## HfZrO4 (Pc), Sr on Hf's site next to Ta on Hf's site, polar orthorhombic phase, Hf and Zr in alternate (001) planes, charge -1, atom: Sr with 8 O at 2.26 to 3.08 Å, part of the defect
PBEsol ΔSCF on r2SCAN geometries results
remark: such values missed their lab check, which had only other elements
Sr 3d binding energy minus that of strontium substituting for hafnium in charge state -2: 0.21 eV

## rhombohedral LaAlO3 (R-3c), Hf on Al's site next to Sr on La's site, charge 0, atom: Sr with 12 O at 2.54 to 3.00 Å and 2 Al at 3.18 to 3.24 Å, part of the defect
PBEsol ΔSCF on r2SCAN geometries results
remark: such values missed their lab check, which had only other elements
Sr 3d binding energy minus that of strontium substituting for lanthanum in charge state -1: 0.21 eV